Crystal	Symmetry	Theory	Remark	me* [m_0]
ZnIn2ZrN4	I-4	r²SCAN+D3(BJ)	-	0.40
Zn₂Cd₃SSe₄	Imm2, no. 44	DFT (r2SCAN)	-	0.12
Be₂Zn₂SeS₃	C2, no. 5	BEEF-vdW	-	0.30
LuCuO2	R-3m	DFT-LDA	-	0.66
GaNbO₄ (gallium niobate)	I4₁md, no. 109	DFT (r2SCAN)	-	1.16
Zr₄Pt₄PbGeSn₂	Cm, no. 8	DFT (r2SCAN)	doubtful	0.89
ordered GeI₀.₇₅Br₁.₂₅	Cm, no. 8	TM	-	0.37
PbCd₅Se₆	R3, no. 146	optPBE-vdW	-	0.19
Rb₂TeO₄ (rubidium tellurate)	I4/mmm, no. 139	mBEEF	-	0.73
AuIrSe₂	R3̄m, no. 166	DFT (r2SCAN)	-	0.30
Ca2MgPAs	Cmc21	DFT (r2SCAN)	-	0.38
MgAl₂Te₄	P4̄2m, no. 111	DFT (r2SCAN)	doubtful	0.23
CaMg₂P₂	P3̄m1, no. 164	DFT (r2SCAN)	-	0.41
Cd₃SbCl₃	Pm, no. 6	TASK	-	0.30
NbIrSi	F4̄3m, no. 216	DFT (r2SCAN)	-	0.23
MgCu₂SiS₃Se	Cm, no. 8	HISS+SOC	-	0.28